Computed values

r2SCAN gives tetragonal NaCuGa$_{2}$Te$_{4}$ in I$\bar{4}$2m (remark: doubtful: the gap is so narrow that the bands may be inverted) a hole mass (harmonic mean over directions) of 0.177 m_e.
MS2 gives orthorhombic SbNO in I2$_{1}$2$_{1}$2$_{1}$ (-4.5% uniaxial deformation along [001], cell otherwise fixed) a hole mass (harmonic mean over directions) of 3.403 m_e.